Crystal & Space group & Case & Functional & Remark & Result \\
\hline
PbSn2Fe3 & P-6m2, hexagonal & - & MACE-MPA-0 (machine-learned potential) & - & single-crystal elastic constant C44 38.33 GPa; isotropic Poisson ratio (VRH) 0.290; polycrystalline longitudinal sound velocity 4.064 km/s; S-wave velocity of the polycrystalline material 2.209 km/s; Debye temperature from elastic constants 275.9 K \\
Hf3SSe5 & P3m1, trigonal & - & r2SCAN0 & - & computed E_gap 2.07 eV \\
Cd3Be2S3Se2 & R3m, rhombohedral & - & OFR2 & - & hole effective mass (harmonic mean over directions) 0.395 m_0 \\
Ca3At2I4 & P-1, triclinic & - & PET-MAD-S 1.6+D3(BJ) (machine-learned potential) & - & atomic volume 41.2 Å3/atom \\
scandium monogermanide & Cmcm, orthorhombic & under biaxial strain of -0.8% in the (001) plane & DFT-LDA & - & computed E_gap 0.00 eV \\
In2Sc2YN5 & Cm, monoclinic & - & r2SCAN+D3(BJ) & doubtful: it includes the strain energy of another functional's geometry & formation energy -1.28 eV/atom \\
SrLaAuS3 & Cmcm & - & r2SCAN meta-GGA & without LO-TO splitting & top zone-centre optical mode 283 cm-1 \\
PdRh2Co & I-4m2, tetragonal & - & r2SCAN meta-GGA & without LO-TO splitting & top zone-centre optical mode 220 cm-1 \\
TiRhCuGa & F-43m & -1.2% biaxial strain in the (111) plane & HSE06 hybrid DFT & without LO-TO splitting & top zone-centre optical mode 252 cm-1 \\
CdZn6Se7 & R3m & - & DFT (PBEsol) & - & m_e* 0.08 m_0 \\
tantalum carbide & Cmcm, orthorhombic & - & r2SCAN meta-GGA & without LO-TO splitting & top zone-centre optical mode 604 cm-1 \\
ordered SnS1.5Se0.5 & Ima2, orthorhombic & - & DFT (PBEsol) & - & atomic volume 24.0 Å3/atom \\
ordered Cd0.2Mg0.8O & I-4m2, tetragonal & under +2.25% shear between [001] and [100] & DFT (PBEsol) & - & E_strained − E_unstrained 1.167 meV per atom; shear stress 1.309 GPa \\
CuBiO4 & Cmmm, orthorhombic & under biaxial strain of -0.5% in the (001) plane & r2SCAN meta-GGA & - & lowest Γ-point phonon frequency excluding acoustic modes (imaginary reported as negative) 120.3 cm-1 \\
Ga3ZnZr2 & R-3m, rhombohedral & - & HSE06 hybrid DFT & - & average DOS within approximately ±0.2 eV of the Fermi level 0.411 states/eV per atom \\
AuNa2KSe2 & Pnnm, orthorhombic & - & N12 & - & Debye temperature from elastic constants 160.6 K \\
SnAu2BaSe4 & I222, orthorhombic & - & TASK & - & hole effective mass (harmonic mean over directions) 0.636 m_0 \\
ordered Mg0.25Zn0.5Cd0.25S0.75Se0.25 & Cm, monoclinic & - & HSE06 hybrid DFT & - & computed E_gap 2.58 eV \\
Bi8Te9S3 & Pm & - & r2SCAN+D3(BJ) & - & m_e* 0.25 m_0 \\
ordered Mg0.6Zn0.4S0.8Te0.2 & P1, triclinic & - & OFR2 & - & m_e* 0.22 m_0 \\
Ti5Mg & P-6m2, hexagonal & pressure: 5 GPa & DFT (PBEsol) & - & lowest Γ-point phonon frequency excluding acoustic modes (imaginary reported as negative) 40.23 cm-1 \\
Zn5CdS4Se2 & P3m1, trigonal & - & DFT (PBEsol) & without LO-TO splitting & top zone-centre optical mode 332 cm-1 \\
Pb5HgSe4Te2 & P-6m2 & - & HSE06 hybrid DFT & - & computed E_gap 0.25 eV \\
In2Te & R-3m & - & DFT (PBEsol) & - & average DOS within approximately ±0.2 eV of the Fermi level 0.366 states/eV per atom \\
Al2CaTe4 & Cccm, orthorhombic & - & r2SCAN meta-GGA & doubtful & hole effective mass (harmonic mean over directions) 0.490 m_0 \\
ordered Si0.5Ge0.125Sn0.375 & P2, monoclinic & - & r2SCAN meta-GGA & - & atomic volume 25.5 Å3/atom \\
Al4GaN2As3 & R3m, rhombohedral & under biaxial strain of -0.75% in the (0001) plane & DFT-LDA & - & atomic volume 16.9 Å3/atom \\
Ir4PtNb & F-43m, cubic & - & r2SCAN meta-GGA & - & average DOS within approximately ±0.2 eV of the Fermi level 1.129 states/eV per atom \\
Zn2Co2Ge & P-3m1, trigonal & -2.4% uniaxial deformation along [11-20], cell otherwise fixed & DFT (PBEsol) & without LO-TO splitting & top zone-centre optical mode 321 cm-1 \\
ordered Ga0.8Al0.2As0.6Sb0.4 & R3m, rhombohedral & under biaxial strain of -1.2% in the (10-10) plane & r2SCAN meta-GGA & without LO-TO splitting & top zone-centre optical mode 371 cm-1 \\
Hg4Se3S & Amm2 & -1.5% uniaxial strain along [010] & Stillinger-Weber (force field) & - & atomic volume 29.3 Å3/atom \\
ordered In0.4Sc0.6N & C2/m, monoclinic & - & DFT (PBEsol) & - & computed E_gap 1.16 eV \\